compound  symmetry  theory  result
orthorhombic C2 Nb1 Si1  Pmc2_1  PET-MAD-S 1.6 (machine-learned potential)  volume 11.8 Å³ per atom
SnGeS2  P4/mmm  rVV10  shear modulus (Hill average) 33.23 GPa; Young's modulus (Hill average) 83.75 GPa; elastic constant C11 99.51 GPa; elastic constant C12 57.92 GPa; elastic constant C13 17.56 GPa; elastic constant C33 139.0 GPa